{"compound": "Hf5RhCo4", "space_group": "P4/mmm, #123", "method": "DFT-PBEsol", "DOS near EF (about ±0.2 eV) [states/eV per atom]": 0.988}
{"compound": "Ti4CoAl3", "space_group": "Cm", "method": "DFT-r2SCAN", "DOS near EF (about ±0.2 eV) [states/eV per atom]": 0.874}
{"compound": "Fe7Ir", "space_group": "P4/mmm, #123", "method": "HSE12", "DOS near EF (about ±0.2 eV) [states/eV per atom]": 0.329, "near-EF spin polarization [%]": -33.21, "largest atomic spin magnetic moment [μ_B]": 3.311}
{"compound": "BaSrAu3Ge4As", "space_group": "Pmm2, #25", "method": "r2SCAN+SOC", "DOS near EF (about ±0.2 eV) [states/eV per atom]": 0.360}